DFT results

SrCuH (space group Cmcm), element: Cu
functional: DFT (r2SCAN)
average Cu 2p3/2 screening shift: 0.34 eV

SrCu3Te3 (space group R3m), element: Cu
functional: DFT (r2SCAN)
average Cu 2p3/2 screening shift: 0.42 eV